Simulation summary

Crystal; Case; Theory; Remark; Result
bare Si0.5Ge0.5(100) slab with surface dimers buckled in a p(2 × 2) pattern; Xe atom (no bond to the surface) of reacted XeF2 (split into Xe (with no bond to the surface) and 2 × F (on Si)), adsorption density 0.82 nm⁻²; r²SCAN ΔSCF on r²SCAN+rVV10 geometries; "its lab check passed, but had no case like this; one random arrangement of the alloy; other products may be lower"; core-level Xe 3d5/2 binding energy (from the vacuum level of the adsorbate-free surface, calibrated to one measured line) 675.27 eV
NH-terminated TiN(111) (1 ML of NH on the sites of the next N layer); Xe atom (no bond to the surface) of reacted XeF2 (split into Xe (with no bond to the surface) and 2 × F (on Ti)), adsorption density 1.08 nm⁻²; RPBE ΔSCF on r²SCAN+rVV10 geometries; "its lab check passed, but had no case like this; an idealized termination; other products may be lower; the hole is probably overscreened in this small cell"; core-level Xe 3d5/2 binding energy (from the Fermi level, calibrated to one measured line) 671.73 eV